First-principles data

the reaction SiHI* → SiI* + H* on Ni-terminated δ-Ni2Si(100) (axes b < a < c) by optB88-vdW//rev-vdW-DF2 (remark: not checked against measurements; a bond is so stretched that an adsorbate may be little more than its pieces) => Δ<sub>r</sub>E for separately adsorbed species 0.16 eV